Calculated properties

Compound	Functional	Remark	Result
Ca$_{3}$Au/InAlAs$_{2}$(110) Schottky junction	r2SCAN with HSE06 band edges	this method failed its lab check	n-type Schottky barrier height 0.27 eV; p-type Schottky barrier height 1.09 eV
CuZn(110)/C(111) (diamond structure) interface	r2SCAN+rVV10	this method failed its lab check	W$_{sep}$ 1.01 J m⁻²; interfacial work of adhesion (bounded above by 2γ of the metal) 1.01 J m⁻²; contact angle 112 °